First-principles data

Calculations on an O atom (bonded to 3 In and 1 Zn; 3.48 Å from the defect) at interstitial H (charge -1; as a hydroxyl; nearest metals Ga at 2.4 Å, In at 2.6 Å, In at 2.7 Å, In at 2.7 Å and In at 3.2 Å) in amorphous multicomponent oxide with In, Ga and Zn cations in a mole ratio of 10:1:1 with LAK on r2SCAN geometries (remark: such values missed their lab check; a learned potential made the glass; metals trap two of the electrons, and in HSE06 such forms are almost never as stable as charge +1; includes a lasting rearrangement of the glass) yield an oxygen-17 quadrupolar coupling C_Q of 2.52 MHz. With HSE06 on r2SCAN geometries, we obtain for an O atom (bonded to 2 In and 2 Zn; 3.28 Å from the defect) at an O vacancy with one H 2.1 Å away (charge -1; as H on metal; the missing O was bonded to 2 In and 2 Zn; the metals nearest to the vacant site are Zn at 1.7 Å, In at 2.0 Å, Zn at 2.3 Å, In at 2.6 Å and Zn at 2.6 Å) in a-In-Zn-O (cation ratio In:Zn = 1:3) (remark: such values missed their lab check; a learned potential made the glass; it may ionize in a larger cell; metals trap two of the electrons, and in HSE06 such forms are almost never as stable as charge +1) an oxygen-17 quadrupolar coupling C_Q of 3.10 MHz. With r2SCAN, we obtain for an O atom (bonded to 2 Ga and 1 Zn at 1.86 to 1.90 Å) in amorphous multicomponent oxide with In, Ga and Zn cations in a mole ratio of 3:2:1 (defect-free, quenched sample 8) (remark: such values missed their lab check; a learned potential made the glass) an oxygen-17 quadrupolar coupling C_Q of 6.37 MHz and an EFG tensor asymmetry of 0.30. With r2SCAN, we obtain for an O atom (bonded to 2 In and 1 Ga; 3.74 Å from the defect) at interstitial H (charge +1; as a hydroxyl; nearest metals Ga at 2.3 Å, In at 2.5 Å, Ga at 2.8 Å, In at 2.9 Å and Zn at 3.0 Å) in amorphous In-Ga-Zn oxide (In:Ga:Zn = 5:1:3) (remark: such values missed their lab check; a learned potential made the glass; includes a lasting rearrangement of the glass; the sign means little, as η is near 1) an oxygen-17 quadrupolar coupling C_Q of 3.99 MHz and an EFG tensor asymmetry of 0.96. Calculations on an O atom (bonded to 3 In and 1 Zn; 3.39 Å from the defect) at interstitial H (charge -1; as H on metal; nearest metals Zn at 1.6 Å, In at 2.0 Å, In at 2.7 Å, Ga at 3.1 Å and In at 3.4 Å) in amorphous multicomponent oxide with In, Ga and Zn cations in a mole ratio of 3:1:1 with LAK on r2SCAN geometries (remark: such values missed their lab check; a learned potential made the glass; usually not the lowest form at this charge; the sign means little, as η is near 1) yield an oxygen-17 quadrupolar coupling C_Q of 1.27 MHz. With LAK on r2SCAN geometries, we obtain for an O atom (bonded to 2 Ga and 1 Zn; 3.38 Å from the defect) at an O vacancy with one H 2.1 Å away (charge -1; as H on metal; the missing O was bonded to 3 Ga; the metals nearest to the vacant site are Ga at 1.5 Å, Ga at 1.7 Å, Ga at 2.5 Å, Ga at 3.5 Å and Zn at 3.5 Å) in amorphous Ga-Zn oxide (Ga:Zn = 5:1) (remark: such values missed their lab check; a learned potential made the glass; metals trap two of the electrons) an oxygen-17 quadrupolar coupling C_Q of 5.11 MHz. With LAK on r2SCAN geometries, we obtain for an O atom (bonded to 1 In and 2 Ga; 2.71 Å from the defect) at an O vacancy holding one H (charge -1; as H on metal; the missing O was bonded to 3 Ga; nearest metals Ga at 1.6 Å, Ga at 1.7 Å, Ga at 2.1 Å, Ga at 3.4 Å and Ga at 3.5 Å) in amorphous multicomponent oxide with In, Ga and Zn cations in a mole ratio of 1:4:1 (remark: such values missed their lab check; a learned potential made the glass; metals trap two of the electrons, and in HSE06 such forms are almost never as stable as charge +1) an oxygen-17 quadrupolar coupling C_Q of 3.40 MHz. Calculations on an O atom (neighbours Ga at 1.91 Å (which has 3 O), Zn at 1.94 Å (4 O), Zn at 2.00 Å (4 O), Zn at 2.00 Å (3 O); 2.5 Å from the defect) at an O vacancy holding one H (charge +1; as H on metal; the missing O was bonded to 1 Ga and 3 Zn; nearest metals Ga at 1.7 Å, Zn at 2.2 Å, Zn at 2.3 Å, Zn at 2.6 Å and Zn at 3.4 Å) in a-Ga-Zn-O (cation ratio Ga:Zn = 1:2) with HSE06 on r2SCAN geometries (remark: such values missed their lab check; a learned potential made the glass) yield an oxygen-17 quadrupolar coupling C_Q of -2.60 MHz and an EFG tensor asymmetry of 0.57. With LAK on r2SCAN geometries, we obtain for an O atom (bonded to 3 Ga; 2.70 Å from the defect) at interstitial H (charge -1; as a hydroxyl; nearest metals Ga at 2.4 Å, Ga at 2.5 Å, Ga at 2.7 Å, Ga at 3.3 Å and Ga at 3.3 Å) in amorphous Ga2O3 (remark: such values missed their lab check; a learned potential made the glass; metals trap two of the electrons; includes a lasting rearrangement of the glass) an oxygen-17 quadrupolar coupling C_Q of 5.80 MHz. With r2SCAN, we obtain for an O atom (bonded to 1 Ga and 2 Zn at 1.81 to 2.04 Å) in amorphous InGaZnO4 cooled from the melt at 3 K/ps (defect-free, quenched sample 6) (remark: such values missed their lab check; a learned potential made the glass) an oxygen-17 quadrupolar coupling C_Q of -5.79 MHz and an EFG tensor asymmetry of 0.80. Calculations on an O atom (bonded to 3 In and 1 Ga; 3.93 Å from the defect) at interstitial H (charge -1; as a hydroxyl; nearest metals Zn at 2.6 Å, Zn at 2.7 Å, In at 2.7 Å, Ga at 3.0 Å and Zn at 3.2 Å) in amorphous multicomponent oxide with In, Ga and Zn cations in a mole ratio of 2:1:2 with r2SCAN (remark: such values missed their lab check; a learned potential made the glass; it may ionize in a larger cell; metals trap two of the electrons, and in HSE06 such forms are almost never as stable as charge +1; includes a lasting rearrangement of the glass) yield an oxygen-17 quadrupolar coupling C_Q of 3.33 MHz and an EFG tensor asymmetry of 0.43. Calculations on an O atom (bonded to 4 In; to 2 In and 1 Zn without the defect; 2.67 Å from the defect) at interstitial H (charge -1; as a hydroxyl; nearest metals Zn at 2.4 Å, In at 2.6 Å, In at 2.7 Å, In at 3.0 Å and In at 3.3 Å) in amorphous multicomponent oxide with In, Ga and Zn cations in a mole ratio of 4:1:1 with LAK on r2SCAN geometries (remark: such values missed their lab check; a learned potential made the glass; metals trap two of the electrons, and in HSE06 such forms are almost never as stable as charge +1; includes a lasting rearrangement of the glass) yield an oxygen-17 quadrupolar coupling C_Q of -1.95 MHz. Calculations on an O atom (neighbours Ga at 1.88 Å (which has 5 O), Zn at 1.99 Å (4 O), Ga at 2.09 Å (4 O), In at 2.24 Å (6 O); 3.84 Å from the defect) at interstitial H (charge -1; as H on metal; nearest metals Ga at 1.8 Å, In at 1.9 Å, Ga at 3.1 Å, Ga at 3.3 Å and Ga at 3.3 Å) in amorphous multicomponent oxide with In, Ga and Zn cations in a mole ratio of 1:3:2 with r2SCAN (remark: such values missed their lab check; a learned potential made the glass; usually not the lowest form at this charge; includes a lasting rearrangement of the glass) yield an oxygen-17 quadrupolar coupling C_Q of 2.87 MHz and an EFG tensor asymmetry of 0.59. Calculations on an O atom (bonded to 4 Zn; 3.25 Å from the defect) at an O vacancy holding one H (charge -1; as H on metal; the missing O was bonded to 4 Zn; nearest metals Zn at 1.6 Å, Zn at 1.8 Å, Zn at 2.1 Å, Zn at 2.3 Å and Zn at 3.1 Å) in amorphous Ga-Zn oxide (Ga:Zn = 1:5) with HSE06 on r2SCAN geometries (remark: such values missed their lab check; a learned potential made the glass; it may ionize in a larger cell; metals trap two of the electrons, and in HSE06 such forms are almost never as stable as charge +1) yield an oxygen-17 quadrupolar coupling C_Q of 2.36 MHz. With HSE06 on r2SCAN geometries, we obtain for an O atom (bonded to 1 In, 1 Ga and 1 Zn; 3.35 Å from the defect) at an O vacancy holding one H (charge +1; as H on metal; the missing O was bonded to 1 In and 2 Zn; nearest metals Zn at 1.8 Å, In at 2.0 Å, Zn at 2.6 Å, Zn at 3.4 Å and Zn at 3.4 Å) in amorphous multicomponent oxide with In, Ga and Zn cations in a mole ratio of 2:1:3 (remark: such values missed their lab check; a learned potential made the glass) an oxygen-17 quadrupolar coupling C_Q of 4.44 MHz. Calculations on an O atom (bonded to 1 Ga and 3 Zn; to 1 Ga and 2 Zn without the defect; 2.75 Å from the defect) at interstitial H (charge -1; as H on metal; nearest metals Zn at 1.6 Å, Ga at 1.8 Å, Ga at 2.6 Å, Ga at 3.2 Å and In at 3.2 Å) in amorphous In-Ga-Zn oxide (In:Ga:Zn = 1:2:1) with LAK on r2SCAN geometries (remark: such values missed their lab check; a learned potential made the glass; usually not the lowest form at this charge; includes a lasting rearrangement of the glass) yield an oxygen-17 quadrupolar coupling C_Q of -3.32 MHz.